Simulation summary

Formula; Symmetry; Method; Remark; Bulk modulus divided by modulus of rigidity; Compressional wave velocity [km s⁻¹]; Speed of sound (transverse waves) [km s⁻¹]; Average sound velocity [km s⁻¹]; Debye characteristic temperature [K]; Minimum phonon thermal conductivity [W/mK]; experiment
PSbSr3; P21/c; r2SCAN+rVV10; -; 1.79; 3.88; 2.20; 2.44; 224; 0.44; -
ScPt; Pnma; r2SCAN; metallic, and in good metals electrons carry most of the heat; 3.33; 4.12; 1.91; 2.15; 242; 0.63; ScPt (CsCl type, Pm-3m): Debye temperature 227 K (calorimetric, extrapolated to 0 K)